Simulation summary

Al₂B₅N₇ [Cm], neutral aluminum vacancy, 70-atom supercell, referenced to the pure elements
functional: rVV10
remark: doubtful: the cell isn't fully relaxed
formation energy: 7.23 eV

monoclinic V6C5 [C2/m], neutral C vacancy (site 2 of 3), 33-atom cell, V-rich
functional: r2SCAN+rVV10
formation energy: 0.18 eV